At the HSE06//r2SCAN+rVV10 level, the Rh monomer on monolayer MoS₂ (remark: the same calculation in r2SCAN+rVV10 missed its lab check on barriers) shows a hopping diffusion barrier in the easiest direction of 0.666 eV. According to DFT-PBEsol, a zinc adatom on tantalum (110) (remark: the same calculation in r2SCAN+rVV10 missed its lab check on barriers) has a hopping diffusion barrier in the easiest direction of 0.204 eV. According to RPBE, an isolated Pt adatom on one pseudomorphic Pt layer grown on W(110) (remark: not checked against measurements; the added element's arrangement is assumed) has a hopping diffusion barrier in the easiest direction of 0.336 eV. According to rev-vdW-DF2, a single Ir adatom on bare CoSi2(111), ending in a Si-Co-Si trilayer (remark: the same calculation in r2SCAN+rVV10 missed its lab check on barriers) has a hopping diffusion barrier in the easiest direction of 2.182 eV. At the RPBE level, an isolated Cu adatom on Cu(100) with 0.25 ML I (remark: not checked against measurements; the added element's arrangement is assumed) shows a hopping diffusion barrier in the easiest direction of 0.403 eV. According to RPBE, a single Ir adatom on Ir(111) with 3% in-plane biaxial compression (remark: not checked against measurements) has a hopping diffusion barrier in the easiest direction of 0.329 eV. At the DFT-PBEsol level, a single Mo adatom on Ru(0001) with Ni in a quarter of its top layer (remark: not checked against measurements; the added element's arrangement is assumed) shows a hopping diffusion barrier in the easiest direction of 0.781 eV. At the DFT-PBEsol level, a single Cu adatom on bare α-quartz SiO2(0001), closed by siloxane bridges (remark: the same calculation in r2SCAN+rVV10 missed its lab check on barriers; the search for paths was incomplete) shows a hopping diffusion barrier in the easiest direction of 0.061 eV and a hopping diffusion barrier in the second easiest direction of 0.061 eV. At the RPBE level, a rhodium adatom on titanium (0001) (remark: the same calculation in r2SCAN+rVV10 missed its lab check on barriers) shows a hopping diffusion barrier in the easiest direction of 0.264 eV. At the rev-vdW-DF2 level, a single Co atom adsorbed on graphene (remark: the same calculation in r2SCAN+rVV10 missed its lab check on barriers; functionals disagree on its spin) shows a hopping diffusion barrier in the easiest direction of 0.402 eV. According to r2SCAN+rVV10, a single Cu atom adsorbed on the Cl-passivated Si(100)-2×1 surface with one Cl per dimer atom (remark: this method missed its lab check on barriers; the adatom is metastable, as it's lower once it enters or rearranges the surface; may depend on the cell and k-mesh) has a hopping diffusion barrier in the easiest direction of 0.239 eV. According to DFT-PBEsol, an isolated Mo adatom on Mo(110) with in-surface Ge at a concentration of 1/4 ML (remark: not checked against measurements; the added element's arrangement is assumed) has a hopping diffusion barrier in the easiest direction of 0.896 eV and a barrier for exchange with a surface atom of 0.530 eV.